Simulation summary

r2SCAN+rVV10 gives InGaTeSe [P-6m2] a volume of 30.0 Å³ per atom.
HSE predicts that YbBe11Se12 [P31m] has a theoretical energy band gap of 1.18 eV.
r²SCAN gives rhombohedral YScBe₇ [R3̄m] a volume of 12.1 Å³ per atom.
BEEF-vdW, on RPBE's structures gives the orthorhombic Ir₃Sb₃Te₈(010) surface [Cmcm] a ΔE_CO* (BEEF-vdW) of -0.05 eV, a ΔE_COOH* (BEEF-vdW) of 0.26 eV and an E_ads(CO) − E_ads(COOH) (BEEF-vdW) of -0.31 eV.
r²SCAN gives tetragonal Ni₆GaSi [P4/mmm] a minimum site-exchange energy of two unlike atoms of 0.12 eV.
r2SCAN+rVV10 predicts that orthorhombic Rb₃NbTeS₃ [Pnma] has an incompressibility of 17 GPa.
r²SCAN predicts that the hexagonal Pt₂Hf₇N₆(0001) surface [P6₃/mmc] has a F adsorption energy (r2SCAN) of -0.12 eV.
HSE gives orthorhombic VAsO₄ [Cmcm] a magnetic moment of 0.00 μB/atom.